First-principles data

Within PBEsol ΔSCF on r2SCAN+rVV10 geometries, a C atom (bonded to 3 H and In; 1.3 Å above the adsorbate-free surface's top heavy atom) of intact adsorbed InMe3 on monoclinic ZrO2(-111) hydroxylated to 4.5 bridged OH groups/nm² (adsorption density 0.75 nm⁻²) (remark: its lab check passed, but had no case like this; a bond of the surface opens) is found to have a core-level C 1s binding energy (from the vacuum level of the adsorbate-free surface, calibrated to one measured line) of 288.14 eV. A C atom (in C4H11N; bonded to 3 H and C; one of 3 alike) of reacted tBuNH2 (bonded to the surface, from which Cl came loose) on Cl-terminated Si(100)-(2×1) (one Cl per dimer atom) (adsorption density 0.85 nm⁻²) was studied in r2SCAN ΔSCF on r2SCAN+rVV10 geometries (remark: other products may be lower), where its core-level C 1s binding energy (from the vacuum level of the adsorbate-free surface, calibrated to one measured line) equals 290.33 eV. A C atom (bonded to 2 F and C, and to O of the surface) of intact adsorbed hexafluorobutadiene on clean m-HfO2(-111) (adsorption density 0.76 nm⁻²) was studied in PBEsol ΔSCF on r2SCAN+rVV10 geometries (remark: its lab check passed, but had no case like this; at best metastable, as a reacted form is lower), where its core-level C 1s binding energy (from the vacuum level of the adsorbate-free surface, calibrated to one measured line) equals 296.22 eV. Within HSE06 ΔSCF on r2SCAN+rVV10 geometries, a C atom (in C6H16N2Ti; bonded to 2 H, N and C; one of 2 alike) of the adsorbed product of the step O-H* + O-Ti(NEtMe)3* → (O)2Ti(NEtMe)2* + HNEtMe (earlier: Ti(NEtMe)4 binds at O-H and loses NEtMe as HNEtMe) on hydroxylated anatase TiO2(001) surface (4.7 terminal OH/nm²) (adsorption density 0.78 nm⁻²) (remark: its lab check passed, but had no case like this; the real surface's full reconstruction is left out; the product may have lower forms) is found to have a core-level C 1s binding energy (from the vacuum level of the adsorbate-free surface, calibrated to one measured line) of 291.03 eV. Within r2SCAN ΔSCF on r2SCAN+rVV10 geometries, a C atom (bonded to 3 H and C; 1.8 Å above the adsorbate-free surface's top heavy atom) of intact adsorbed acetylacetone (enol) on hydroxylated α-Al2O3(0001) substrate with 5.1 × 10¹⁴ terminal and 5.1 × 10¹⁴ bridging OH groups per cm² (adsorption density 0.73 nm⁻²) (remark: a bond of the surface opens) is found to have a core-level C 1s binding energy (from the vacuum level of the adsorbate-free surface, calibrated to one measured line) of 291.34 eV. Within PBEsol ΔSCF on r2SCAN+rVV10 geometries, a C atom (in C2H5Zn; bonded to 2 H, C and Zn) of the adsorbed product of the step O-H* + ZnEt2 → O-ZnEt* + C2H6 on (111) surface of TiN with a full oxygen overlayer where the next nitrogen layer would lie and hydrogen on every third oxygen atom (adsorption density 1.08 nm⁻²) (remark: its lab check passed, but had no case like this; an idealized termination; the product may have lower forms; the hole is probably overscreened in this small cell) is found to have a core-level C 1s binding energy (from the Fermi level, calibrated to one measured line) of 284.67 eV. A C atom (bonded to 3 H and C; one of 4 alike) of intact adsorbed Zr(NEtMe)4 on β-Si3N4 (0001) surface without adsorbates (adsorption density 0.67 nm⁻²) was studied in PBEsol ΔSCF on r2SCAN+rVV10 geometries (remark: its lab check passed, but had no case like this; the surface is metastable, as it has a lower form; partly dissociated, with a bond stretched by over 18%), where its core-level C 1s binding energy (from the vacuum level of the adsorbate-free surface, calibrated to one measured line) equals 290.45 eV. A C atom (in C12H33HfN4, which has no bond to the surface; bonded to 3 H and N; C-N 1.46 Å) of reacted Hf(NEtMe)4 (turned into C12H33HfN4 (with H from the slab, with no bond to the surface)) on Ru(0001) with 1 ML of H in fcc sites (adsorption density 0.63 nm⁻²) was studied in r2SCAN ΔSCF on r2SCAN+rVV10 geometries (remark: its lab check passed, but had no case like this; other products may be lower; the hole is probably overscreened in this small cell), where its core-level C 1s binding energy (from the Fermi level, calibrated to one measured line) equals 285.86 eV.